First-principles data

## YZn2Ga2 (I4/mmm)
PET-OMat-S (machine-learned potential) results
bulk modulus: 74 GPa

## SnHgSrBa (F-43m, #216)
r²SCAN results
bulk modulus: 31 GPa

## BiHgP (R3m, #160)
SevenNet-0 (machine-learned potential) results
remark: doubtful: it relaxed to a cell whose proportions differ from the given one's by over 8%
bulk modulus: 24 GPa

## Cs2LuScS4 (R-3m)
HSE results
bulk modulus: 47 GPa

## Mo7Zr (P4/mmm, #123)
EAM (force field) results
bulk modulus: 255 GPa

## AlAuSe2 (R3m, #160)
SevenNet-0 (machine-learned potential) results
bulk modulus: 32 GPa

## ScInTeS5 (P1)
MACE-MPA-0 (machine-learned potential) results
bulk modulus: 11 GPa

## RhAuMnHf (F-43m, #216)
r²SCAN results
bulk modulus: 165 GPa